Simulation summary

[r2SCAN] HfO2 in the tetragonal P42/nmc structure with Nd replacing 18.8% of the cations, charge-balanced by vacancies on 4.69% of the O sites, stress-free, one quasi-random Hf26Nd6O61 cell (remark: not checked against measurements; the tetragonal cell is distorted, and is tetragonal only on average; nearer to cubic than to tetragonal): ⟨ε∞⟩ = 4.61
[r2SCAN] tetragonal (P42/nmc) ZrO2 co-doped with Al on 6.25% and Y on 6.25% of the cation sites, with compensating vacancies on 3.12% of the O sites, stress-free, one quasi-random Zr28Al2Y2O62 cell (remark: not checked against measurements; the tetragonal cell is distorted, and is tetragonal only on average): ⟨ε∞⟩ = 4.88